DFT results

ErCoSi (Pnma) / r2SCAN / E_f: -0.72 eV per atom
MgPdI4 (P-1) / LDA / E_f: -0.60 eV per atom
KInSe (Pmn21) / r2SCAN+rVV10 / E_f: -0.84 eV per atom
LiNi4O5 (C2/m) / r2SCAN / E_f: -1.32 eV per atom
Mg2GeS3 (P-3m1) / HSE06+D3 / E_f: -1.19 eV per atom
HfTi2Nb4 (R-3m) / r2SCAN / E_f: 0.05 eV per atom
YCdSnSbO7 (Imma) / r2SCAN / E_f: -2.22 eV per atom
SiC3 (P42/nmc) / r2SCAN / E_f: 0.85 eV per atom
Bi2O3 (P-421c) / PBEsol / E_f: -1.23 eV per atom [expt.: Bi2O3 (P21/c): formation enthalpy -577 kJ/mol (298 K)]
LiBa3Nb2O5(BO3)2F (Amm2) / PBEsol / E_f: -2.88 eV per atom
CuGe2P3 (Imm2) / r2SCAN+rVV10 / E_f: -0.13 eV per atom
PbBi3 (R-3m) / r2SCAN+rVV10 / E_f: 0.04 eV per atom
Cs8Pb7CdO12 (R3) / HSE06 / E_f: -1.16 eV per atom
TiSe5 (Cmcm) / r2SCAN+D4 / E_f: -0.65 eV per atom
LaAcBe2O5 (Cc) / r2SCAN / E_f: -3.34 eV per atom
Ba2HgTaO6 (Fm-3m) / r2SCAN / E_f: -2.45 eV per atom
LiLu2AgMg8S12 (F222) / r2SCAN / E_f: -1.70 eV per atom
CsTl3Mn2Sn2Te8 (P222) / r2SCAN+rVV10 / E_f: -0.49 eV per atom
Nb8V (I4/mmm) / r2SCAN / E_f: 0.01 eV per atom
CaScHf2Ni2CuSn2Sb2 (R3m) / r2SCAN / E_f: -0.78 eV per atom
Tl3MoF6 (C2/m) / r2SCAN / E_f: -2.22 eV per atom
LiCu3Re6Te3Se6S2 (R-3c) / r2SCAN / E_f: -0.40 eV per atom
LiMgAlP2 (I-4) / r2SCAN / E_f: -0.77 eV per atom
Bi2Ti2O7 (P21) / r2SCAN+U / E_f: -2.44 eV per atom